{"compound": "asymmetric Σ3 (552)//(112) tilt boundary about [1-10] in BCC W", "method": "RPBE", "remark": "not checked against measurements", "separation work [J/m^2]": 4.52}
{"compound": "CsCl-type RhAl(110)–O–CsCl-type RhAl(110) junction with 8 O atoms per nm²", "system": "stacking from bottom to top, close-packed rows parallel", "method": "DFT-r2SCAN", "remark": "this method missed its lab check; an idealized interface; the parted faces rebuild; a lower structure may exist", "W_sep,min [J/m^2]": 2.38}